compound; space group; case; theory; remark; result
alpha-quartz SiO₂; P3₂21; Zr–S complex (Zr_Si–S_O), charge -1, spin 1/2, about C1 symmetry, nucleus: S with 1 Si at 2.02 Å and 1 Zr at 2.47 Å, part of the defect, 2.47 Å from the atom with the most spin; HSE; the isotropic part lacks core polarization; "³³S hfcc a_iso -3.51 MHz; anisotropic ³³S hyperfine parameter b (A∥ = a + 2b) 4.78 MHz"
gaseous Bi(OtBu); -; name: (tert-butoxo)bismuth; G0W0@ωB97X-D3(BJ)//ωB97X-D3(BJ); not checked against measurements; "binding energy of occupied level 7 counted down from the HOMO, degenerate levels counted once 12.6 eV; binding energy of occupied level 8 counted down from the HOMO, degenerate levels counted once 13.1 eV; binding energy of occupied level 9 counted down from the HOMO, degenerate levels counted once 13.9 eV; binding energy of occupied level 10 counted down from the HOMO, degenerate levels counted once 15.2 eV; binding energy of occupied level 11 counted down from the HOMO, degenerate levels counted once 15.4 eV; binding energy of occupied level 12 counted down from the HOMO, degenerate levels counted once 16.8 eV"
amorphous InGaZnO_x (In/Ga/Zn molar ratio 1/1/2); -; "O atom (bonded to 1 In, 1 Ga and 2 Zn; to 1 In, 1 Ga and 1 Zn without the defect; 2.58 Å from the defect) at an O vacancy holding one H (charge -1; as H on metal; the missing O was bonded to 1 Ga and 2 Zn; nearest metals Zn at 1.6 Å, Ga at 1.7 Å, Zn at 2.1 Å, Zn at 3.2 Å and Ga at 3.3 Å)"; r²SCAN; "not checked against measurements; a learned potential made the glass; it may ionize in a larger cell; metals trap two of the electrons, and in HSE06 such forms are almost never as stable as charge +1; without the cell's charged background, about 0.2 eV higher per unit of positive charge; with the core hole its sign may differ"; "initial-state O 1s binding energy relative to the average for oxygen in the defect-free film -0.50 eV; initial-state oxygen 1s core-electron binding energy minus that of the same atom without the defect -0.28 eV"
Si; -; C–Sb complex (Cᵢ–Sb_Si), net spin 0 μB at charge +1 and 1 μB at charge 0; HISS; such values missed their lab check; "ΔE_rel at q = +1, initial geometry q = 0 0.20 eV; Huang–Rhys factor S for relaxation in charge state +1 from the geometry of charge state 0 8.8; effective phonon energy at charge +1, +1/0 configuration coordinate 23 meV; ΔE_rel at q = 0, initial geometry q = +1 0.11 eV; Huang–Rhys factor S for relaxation in charge state 0 from the geometry of charge state +1 5.2; effective phonon energy at charge 0, +1/0 configuration coordinate 22 meV"
Si–Si bond rupture in aqueous medium with HF₂⁻ as the etching species (silicon represented by the cluster Si(OH)₃–SiH(SiH₃)₂); -; 3 further explicit waters, etchant at 1 mol/L, associative path; LC-ωPBE-D3(BJ)/SMD//B3LYP-D4; this method missed its lab check; "complexation free energy at 25 °C (reactant complex minus separated reactants) 12.9 kJ mol⁻¹; free energy of the Si–F bond-forming transition state TS1 relative to the isolated reactants at 25 °C 50.8 kJ mol⁻¹; ΔG for forming the first intermediate, an adduct, from the separate reactants at 25 °C 30.3 kJ mol⁻¹; Gibbs energy change from the separated reactants to transition state 2 (Si–Si bond scission) at 25 °C 68.1 kJ mol⁻¹; ΔG(IM2) relative to isolated reactants (bond cleaved, new group on central atom, T = 25 °C) 31.5 kJ mol⁻¹; free energy of the third activated complex (H transfer) relative to the sum of the individual reactant free energies at 25 °C 41.5 kJ mol⁻¹"
the aqueous cleavage of the Si-Si bond of SiH(OSiH3)(SiH3)-SiH3 (a cluster model of silicon's native oxide) by water (helped by NH3); -; 3 further explicit waters, etchant at 1 mol/L, associative path; LC-ωPBE-D3(BJ)/SMD//B3LYP-D4; this method missed its lab check; free energy of the product complex with respect to the isolated reactants at 25 °C -70.6 kJ mol⁻¹
bulk GaF3; R-3c; etch reaction GaF3(s) + 2 Htfac(g) → GaF(tfac)2(g) + 2 HF(g) (tfac = trifluoroacetylacetonate); rev-vdW-DF2//r2SCAN+rVV10; only r2SCAN+rVV10 has a lab check's verdict; overall reaction energy per atom removed 1.44 eV
bare hexagonal La2O3(0001); -; "Si atom (in C3H9Si; bonded to 3 C, and to O of the surface) of reacted SiHMe3 (split into C3H9Si (on O) and H (on La)), coverage 0.83 per nm²"; PBEsol ΔSCF on r2SCAN+rVV10 geometries; "not checked against measurements; other products may be lower; a little less sure, as it converged slowly"; core-level Si 2p3/2 binding-energy shift (relative to Si bonded to H and 3 C in gaseous SiHMe3) -0.63 eV
homogeneous gas reaction SiH(CH₃)₃ + CF₃ → SiH(CH₂)(CH₃)₂ + CHF₃ (abstraction route); -; -; PBE0-D3(BJ)//ωB97X-D3(BJ); -; ΔH_rxn at 298 K -14.0 kJ mol⁻¹
β-Ga₂O₃, clean (010) surface; -; ordered monolayer of the carboxylic acid C13H26O2 (R-COOH → RCOO* + H*, R = dodecyl, H* on a surface anion), 2.91 molecules per nm², 2 per cell; r2SCAN+rVV10 on rev-vdW-DF2 geometries; "this kind of calculation missed its lab check; such changes were mostly too negative"; ΔWF upon coating (vacuum-level offset, band bending not included) -1.51 eV
a-In-Zn-O (cation ratio In:Zn = 1:5); -; "Zn atom (bonded to 4 O; 3.84 Å from the defect) (the lower in coupling of 2 such) at interstitial H (charge -1; as a hydroxyl; nearest metals Zn at 2.0 Å, Zn at 2.3 Å, Zn at 2.5 Å, Zn at 2.5 Å and Zn at 2.8 Å)"; LAK on r2SCAN geometries; "such values missed their lab check; a learned potential made the glass; it may ionize in a larger cell; metals trap two of the electrons, and in HSE06 such forms are almost never as stable as charge +1"; nuclear quadrupole coupling constant C_Q of ⁶⁷Zn 14.0 MHz
o-HfO₂; Pca2₁; Zr–C complex (Zr_Hf–C_O), charge -1, spin 1/2, on the O site with 4 Hf at a mean 2.18 Å, about C1 symmetry; DD-PBE0 on HSE06 geometries; "this charge is never the stable one; the electron may be partly the host's own"; "summed spin population Σρ(C) 0.66 electrons; summed spin population Σρ(Hf) 0.07 electrons; summed spin population Σρ(O) 0.20 electrons; summed spin population Σρ(Zr) 0.07 electrons"
alpha-quartz GeO₂; -; Al–Al complex (Al_Ge–Al_Ge), charge -1, spin 1/2, about C1 symmetry, nucleus: O with 1 Ge at 1.71 Å and 1 Al at 1.73 Å, 2.73 Å from the atom with the most spin; r2SCAN on HSE06 geometries; in a test radical the isotropic part was over 25% off the all-electron value; "isotropic ¹⁷O hyperfine constant A_iso -12.7 MHz; electron–nuclear dipolar coupling constant T for ¹⁷O (A∥ = A_iso + 2T) -12.5 MHz"
amorphous InGaZnO_x (In/Ga/Zn molar ratio 10/1/1); -; "In atom (bonded to 6 O; 3.38 Å from the defect) at interstitial H (charge -1; as a hydroxyl; nearest metals In at 2.4 Å, In at 2.7 Å, In at 2.8 Å, Ga at 2.9 Å and In at 3.4 Å)"; HSE06 on r2SCAN geometries; "such values missed their lab check, which had only other elements; a learned potential made the glass; the structure isn't a minimum in HSE06; it may ionize in a larger cell; metals trap two of the electrons, and in HSE06 such forms are almost never as stable as charge +1; includes a lasting rearrangement of the glass"; ¹¹⁵In NMR quadrupolar coupling parameter C_Q -320 MHz
(100) facet of LiF; -; reaction Li* + F* + CF3COOH(g) → Li vacancy + Li(CF3COO)(g) + HF(g) at a top Li atom (originally bonded to 5 F), 1.18 nm² cell; rev-vdW-DF2//r2SCAN+rVV10; r2SCAN+rVV10 missed its lab check on which materials etch; overall reaction energy per atom removed 3.22 eV
180° DW on (010) in o-Hf₀.₂₅₀Zr₀.₇₅₀O₂ (Pca21); -; with the tetragonal pattern reversed and the polar layers in register, which is locally Pbca, one random arrangement of 168 sites; r2SCAN+rVV10; not checked against measurements; mean DW motion barrier, flat wall, one step, O kept in its cation tetrahedron 561 mJ/m²
the third intermediate in the aqueous cleavage of the Si-O bond of Si(OH)3-OH by water (helped by HF); -; "3 further explicit waters, etchant at 1 mol/L, associative path; at this point: adduct"; B3LYP-D4/C-PCM; -; r(Si–O_leaving) 2.017 Å
clean Pt(111) surface; -; Cl atom (bonded to 3 Pt of the surface) of the adsorbed product of the step TiCl4 → TiCl3* + Cl*, coverage 0.94 per nm²; r2SCAN ΔSCF on r2SCAN+rVV10 geometries; "its lab check passed, but had no case like this; the program warned about the relaxation's electronic state; the product may have lower forms"; Cl 2p3/2 binding energy (referenced to the Fermi level, calibrated to one measured line) 198.41 eV
the reaction HCO* → CH* + O* on Al-terminated NiAl(100); -; -; harmonic transition-state theory on rev-vdW-DF2; this method missed its lab check on barriers; "log10(kf/s⁻¹) at 200 °C 8.9; log10(kf/s⁻¹) at 300 °C 9.7; log10(kf/s⁻¹) at 400 °C 10.2; log10 of the reverse rate constant in s⁻¹ at 300 °C, per site at unit coverages 0.0"
a-In-Ga-O (cation ratio In:Ga = 2:1); -; "In atom (neighbours O at 2.10, 2.11, 2.17, 2.43, 2.44 and 2.55 Å; H at 1.96 Å; nearest metal Ga at 3.20 Å; 1.96 Å from the defect) at interstitial H (charge -1; as H on metal; nearest metals In at 2.0 Å, In at 2.0 Å, Ga at 3.0 Å, Ga at 3.2 Å and In at 3.5 Å)"; LAK ΔSCF on r2SCAN geometries; "not checked against measurements; a learned potential made the glass; usually not the lowest form at this charge; includes a lasting rearrangement of the glass; without the cell's charged background, about 0.2 eV higher per unit of positive charge"; ΔEB(In 3d) with respect to the pristine-film In average -0.15 eV
formation of [NbO(C₂H₃O₂)(OH)₂(H₂O)₂] and H₂O from [NbO(OH)₃(H₂O)₂] and C₂H₄O₂ in aqueous solution; -; ligand, in any protonation state: acetate; PBE0-D3(BJ)/SMD//B3LYP-D4 with no outer waters; not checked against measurements, and ωB97M-V/SMD's mean absolute error on binding constants is 9.3 log units; decadic logarithm of Keq at 25 °C 2.8
bare amorphous InGaZnO₄; -; one impact of a neutral 5 eV Cl atom, incident along the normal, aimed at a point 0.1 Å from the highest In atom, on a line that passes 1.69 Å from O at the top and 0.10 Å from In 1.2 Å below the top, slab at 0 K, depths below the host's highest atom, negative above it; r2SCAN molecular dynamics; "one trajectory, not a mean; a learned potential made the glass"; "slab KE at t = 91.3 fs 1.64 eV; slab KE at t = 130.3 fs 1.27 eV; slab KE at t = 171.7 fs 2.35 eV; slab KE at t = 212.1 fs 1.51 eV"
amorphous InGaZnO_x (In/Ga/Zn molar ratio 1/3/6); -; "O atom (bonded to 1 In, 1 Ga and 1 Zn; 2.10 Å from the defect) at interstitial H (charge -1; as a hydroxyl; nearest metals Zn at 2.6 Å, Zn at 2.7 Å, Zn at 2.9 Å, Ga at 3.0 Å and In at 3.2 Å)"; LAK on r2SCAN geometries; "such values missed their lab check; a learned potential made the glass; it may ionize in a larger cell; metals trap two of the electrons, and in HSE06 such forms are almost never as stable as charge +1"; ¹⁷O NMR quadrupolar coupling parameter C_Q 2.58 MHz
one N₂ molecule on free-standing trigonal-prismatic (1H) monolayer MoS₂ with a vacancy cluster of one Mo and all six surrounding S; -; in its physisorption well; rev-vdW-DF2 on r2SCAN+rVV10 geometries; the molecule can also react with the sheet; net spin magnetic moment μs 6 Bohr magnetons
cubic C1 Nb1; Fm3̄m; Ta replacing Nb; r²SCAN; -; "net Bader charge of tantalum 2.04 e; local magnetic moment on Ta 0 Bohr magnetons; relaxation volume -0.3 Å^3; d_min(Ta-C) 2.21 Å"
tetragonal C1 N1 Ti2; I4₁/amd; Ir replacing N, an ordered alloy; PBEsol on r2SCAN geometries; not checked against measurements; dissolution energy of Ir with bulk Ir and N₂ as reference states 8.11 eV
monoclinic ZrO2; P21/c; F on O's site next to Ti on Zr's site, charge 0, spin 1/2, on the O site with 3 Zr at a mean 2.09 Å, about C1 symmetry, nucleus: O with 1 Ti at 2.03 Å and 2 Zr at 2.05 to 2.11 Å, 2.03 Å from the atom with the most spin; r2SCAN on HSE06 geometries; -; "¹⁷O quadrupolar coupling constant CQ -1.15 MHz; Voronoi atomic spin population ρ 0.014 electrons"
bare AlN(10-10); -; ordered monolayer of the thiol C6HF5S (R-SH → RS* + H*, R = pentafluorophenyl, H* on a surface anion), 4.32 molecules per nm², 2 per cell; rev-vdW-DF2; "this kind of calculation missed its lab check; such tilts were far too large"; mean θ_tilt (tail axis to surface normal) 18.5 deg
amorphous In-Ga-Zn oxide (In:Ga:Zn = 2:1:3); -; "Zn atom (bonded to 5 O; 3.39 Å from the defect) at an O vacancy holding one H (charge +1; as H on metal; the missing O was bonded to 1 In and 2 Zn; nearest metals Zn at 1.8 Å, In at 2.0 Å, Zn at 2.6 Å, Zn at 3.4 Å and Zn at 3.4 Å)"; r²SCAN; "not checked against measurements; a learned potential made the glass; without the cell's charged background, about 0.2 eV higher per unit of positive charge; with the core hole its sign may differ"; "initial-state Zn 1s binding energy relative to the average for zinc in the defect-free film -0.19 eV; initial-state zinc 1s core-electron binding energy minus that of the same atom without the defect 0.05 eV"
Te/Te-interfaced GaSe-type In₂SeTe bilayer, atomic planes Se-In-In-Te-Te-In-In-Se from the bottom, sliding AbbA BccB to AbbA CaaC; -; sites lettered from the bottom, anions in capitals; DFT-LDA; the same calculation in r2SCAN+rVV10 missed its lab check; shear soliton width (Frenkel-Kontorova model) 3.12 nm
alpha-CaF₂; -; H–H complex (Hᵢ–Hᵢ), charge 0, D3d symmetry, local vibrational mode: the 3rd highest of 3, mainly a rattling of the whole H2 molecule; PBEsol at r2SCAN's lattice; -; harmonic frequency 574 cm-1
cubic SrTiO3 (Pm-3m) with H on 4.17% of the O sites (2.1×10²¹ cm⁻³); -; periodic array of neutral dopants, at the undoped r2SCAN lattice, no spin-orbit coupling; r²SCAN; not checked against measurements; EF − EC (undoped host with the same number of electrons in jellium) 0.227 eV